With SCAN, we obtain for SnSi3 (space group Cm) (remark: doubtful: it includes the strain energy of another functional's geometry) an energy of formation of 0.13 eV per atom.
With hybrid DFT (HSE06), we obtain for Sc4HfZrIn2 (space group I4/mmm) an energy of formation of -0.28 eV per atom.
Calculations on Ba4Cd2BiAsSb2 (space group Pm) with MS0 (remark: doubtful: it includes the strain energy of another functional's geometry) yield an energy of formation of -0.90 eV per atom.
With DFT (LDA), we obtain for OsRuSe4 (space group P21/c) (remark: doubtful: it includes the strain energy of another functional's geometry) an energy of formation of -0.37 eV per atom.
Calculations on Ti3Pb (space group Cmcm) with MACE-MPA-0 (machine-learned potential) yield an energy of formation of -0.07 eV per atom.
Calculations on Mg6TeS5 (space group Pm) with PBEsol+D3 (remark: doubtful: it includes the strain energy of another functional's geometry) yield an energy of formation of -1.34 eV per atom.
With PET-OMat-S (machine-learned potential), we obtain for WAg2 (space group Immm) an energy of formation of 0.79 eV per atom.
With hybrid DFT (HSE06), we obtain for WSnO4 (space group P213) an energy of formation of -1.84 eV per atom. Experiment gives WSnO4 (phase not stated) a formation enthalpy of -1163 kJ/mol (298 K).
With vdW-DF, we obtain for Zr3HfCN3 (space group I4mm) (remark: doubtful: it includes the strain energy of another functional's geometry) an energy of formation of -1.75 eV per atom.
Calculations on Rh2ZnAl (space group P4/mmm) with MS-PBEl yield an energy of formation of -0.84 eV per atom.
With DFT (r2SCAN), we obtain for AgTaSe3 (space group Cmcm) an energy of formation of -0.61 eV per atom.
With DFT (PBEsol), we obtain for calcite CaCO3 an energy of formation of -2.36 eV per atom. Measurements on it find a formation enthalpy of -1207 kJ/mol, or -2.502 eV/atom (marble (calcite), 298 K).
Calculations on Co2Si (space group P-62m) with DFT (r2SCAN) yield an energy of formation of -0.27 eV per atom. As measured, Co2Si (Pnma) has a formation enthalpy of -27.6 kcal/mol (298 K, listed as formation energy).
With SCAN, we obtain for MgLaAuGa (space group F-43m) an energy of formation of -0.73 eV per atom.
Calculations on InAl3N2As2 (space group P3m1) with optB86b-vdW yield an energy of formation of -0.43 eV per atom.
Calculations on CdZnSSe (space group P-4m2) with DFT (r2SCAN) yield an energy of formation of -0.83 eV per atom.
Calculations on HgBeZn2S2Se2 (space group P2) with DFT (r2SCAN) yield an energy of formation of -0.74 eV per atom.
With WC, we obtain for ZrTiNb2N2 (space group Pm) (remark: doubtful: it includes the strain energy of another functional's geometry) an energy of formation of -1.36 eV per atom.
Calculations on HfSn3Zr4N2 (space group Fmmm) with mBEEF yield an energy of formation of -0.44 eV per atom.
With r2SCAN+D4, we obtain for In3GaB2As6 (space group P3m1) an energy of formation of 0.00 eV per atom.
With MACE-MPA-0+D3(BJ) (machine-learned potential), we obtain for MgCd2Zn2O5 (space group Imm2) an energy of formation of -1.64 eV per atom.
With r2SCAN+D3(BJ), we obtain for BaSrCa2O2Se2 (space group P3m1) an energy of formation of -2.55 eV per atom.
With hybrid DFT (HSE06), we obtain for ZnP2 (space group I4122) (remark: doubtful: it includes the strain energy of another functional's geometry) an energy of formation of -0.23 eV per atom. As measured, ZnP2 (phase not stated) has a formation enthalpy of -24.3 kcal/mol, or -0.351 eV/atom (298 K).
With r2SCAN+rVV10, we obtain for RbCoF6 (space group R-3m) an energy of formation of -2.12 eV per atom.
With hybrid DFT (HSE06), we obtain for BaNbCuAs2 (space group I-4m2) (remark: doubtful: it includes the strain energy of another functional's geometry) an energy of formation of -0.72 eV per atom.
With DFT (PBEsol), we obtain for Ti6Zn2Al3In (space group I4mm) an energy of formation of -0.32 eV per atom.
With DFT (PBEsol), we obtain for TiNbSi4C6 (space group Pmm2) an energy of formation of -0.09 eV per atom.
With DFT (LDA), we obtain for CdGa2GeAs4 (space group I-42m) an energy of formation of -0.19 eV per atom.
With DFT (r2SCAN), we obtain for Mg2Ta2IBr7 (space group Cm) (remark: doubtful: it includes the strain energy of another functional's geometry) an energy of formation of -1.09 eV per atom.
Calculations on GeSbS3 (space group R3m) with PET-OMAD-S (machine-learned potential) (remark: doubtful: it includes the strain energy of another functional's geometry) yield an energy of formation of -0.20 eV per atom.
With DFT (LDA), we obtain for Cr2CuRuNi2Ga2 (space group C222) (remark: not the ground state; doubtful: it includes the strain energy of another functional's geometry) an energy of formation of -0.05 eV per atom.
Calculations on RbLiCdF6 (space group P312) with DFT (r2SCAN) yield an energy of formation of -2.07 eV per atom.